Formula; Space group; Method; Modulus of elasticity in shear [GPa]; Elastic modulus (E) [GPa]
BiSc3Te2; Immm; r²SCAN; 35; 90